First-principles data

Cs3PbCd2F9 (space group P-3m1) was studied in HSE, where its computed bandgap equals 4.85 eV.
Y6SnS4 (space group Cmcm) was studied in r²SCAN, where its computed bandgap equals 0.00 eV.
Within HSE, Y2PdSn2 (space group C2/m, #12) is found to have a computed bandgap of 0.00 eV.
brownmillerite-type Ca2FeGaO5 was studied in HSE, where its computed bandgap equals 3.28 eV.
Ba2HfO4 (space group Pbam, #55) was studied in HSE, where its computed bandgap equals 4.40 eV.
Na2U3S8 (space group C2/m, #12) was studied in HSE, where its computed bandgap equals 0.35 eV.
Within r²SCAN+U, BiNi2FeO6 (space group R3, #146) is found to have a computed bandgap of 0.93 eV.
Within r²SCAN, CuPdSe2 (space group P-1) is found to have a computed bandgap of 0.00 eV.